## a-InGaZnO4 at a low density of 5.24 g/cm³, O atom (bonded to 2 In and 1 Ga at 1.80 to 2.20 Å), defect-free, quenched sample 3
LAK on r²SCAN geometries results
remark: such values missed their lab check; a learned potential made the glass
C_Q(¹⁷O): 3.92 MHz